{"compound": "bare rutile TiO2(110)", "system": "etch step HBr(g) → Br (on 1 Ti) + H (on 1 O) (HBr splitting its H-Br bond, starting over Ti and O), 1.15 nm² cell", "method": "r2SCAN+rVV10", "remark": "not checked against measurements; no saddle was found; sensitive to the slab's thickness", "activation energy from the initial state [eV]": 0.00}
{"compound": "amorphous Al2O3 with 7.2 F per nm²", "system": "reaction Al* + 3 F* + Hacac(g) → Al vacancy + AlF2(acac)(g) + HF(g) at a top Al atom (originally bonded to 2 O and 2 F), 1.11 nm² cell", "method": "ωB97M-V//r2SCAN+rVV10", "remark": "r2SCAN+rVV10 missed its lab check on which materials etch; one patch of a glass that a learned potential made; the surface is metastable, as it has a lower form", "overall reaction energy, normalized per atom removed [eV]": 1.94}
{"compound": "B2 RhTi", "space_group": "No. 221", "system": "DFT-r2SCAN optimised crystal structure", "method": "DFT (r2SCAN)", "remark": "the lattice has imaginary phonons at 295 K in one or more functionals", "ρ₀λ product (constant mean free path approximation) [×10⁻¹⁶ Ω m²]": 5.36}
{"compound": "amorphous 2:1:1 indium-gallium-zinc oxide", "system": "O atom (bonded to 3 In and 1 Zn; 3.82 Å from the defect) at an O vacancy (charge +2; the missing O was bonded to 2 In and 2 Zn; nearest metals Zn at 1.8 Å, Zn at 2.1 Å, In at 2.3 Å, In at 2.7 Å and Ga at 3.3 Å)", "method": "DFT (r2SCAN)", "remark": "such values missed their lab check; a learned potential made the glass; includes a lasting rearrangement of the glass", "electric quadrupole coupling constant C_Q of the O-17 nucleus [MHz]": 3.74, "η (EFG)": 0.73}
{"compound": "Si", "system": "C-Pt pair (CSi–PtSi), charge -1, spin 1/2, about Cs symmetry, nucleus: Pt with 1 C at 2.19 Å and 3 Si at 2.34 to 2.40 Å, part of the defect and with the most spin", "method": "DD-PBE0 on HSE06 geometries", "Voronoi spin population of the atom [electrons]": 0.219}
{"compound": "pristine Ru(0001)", "system": "RuO4 adsorbed on a full inhibitor layer of N,N-dimethylaniline (bound by PhNMe2 → C8H10N* + ½ H2; 1.9 per nm²), at a gas pressure of 10 Pa, in a 1.57 nm² simulation cell", "method": "transition-state theory on r2SCAN+rVV10", "remark": "not checked against measurements; with estimated vibrations", "log10 θeq of the intact molecule at 250 °C, neglecting reactions": 0.0}
{"compound": "single F_ad on clean W₂N(001) (β-Mo₂N type, tetragonal)", "method": "r2SCAN+rVV10", "remark": "this method missed its lab check on barriers; the slab's magnetism may be an artefact; the surface is metastable, as it has a lower form", "lowest-barrier direction's hop activation energy [eV]": 0.627}
{"compound": "CaNi2Ge2", "space_group": "I4/mmm", "system": "r2SCAN structure", "method": "DFT (PBEsol)", "⟨vF⟩ [×10⁵ m/s]": 5.50}